We ran DFT-LDA on a sheet of Ga2TeSe (C2/m) (3 layers) and found that its electron affinity (EA) is 4.50 eV. We ran r²SCAN+D3(BJ) on tetragonal Al2CuAgSe4 (100) (I-42m, No. 121) (film thickness 8.4 Å) and found that its electron affinity (EA) is 4.74 eV. We ran DFT-LDA on orthorhombic LaSO (110) (Cmce, No. 64) (film thickness 10.7 Å) and found that its electron affinity (EA) is 2.03 eV. When cubic RhLiNa2H6 (110) (Fm-3m, No. 225) (film thickness 7.6 Å) is calculated with HSE06 hybrid DFT, the electron affinity (EA) is 2.34 eV.